Mn2Ni3Ge in R-3m, neutral Ge vacancy, 24-atom cell by PBEsol+DMFT → maximum dynamically screened moment of a d shell in the paramagnetic state 3.781 μB, largest equal-time local magnetic moment of any d shell 3.891 μB
D019 Fe3Ge in P63/mmc, (10-11) surface, 6.0 Å film by PBEsol+DMFT → maximum dynamically screened moment of a d shell in the paramagnetic state 2.131 μB, largest equal-time local magnetic moment of any d shell 2.515 μB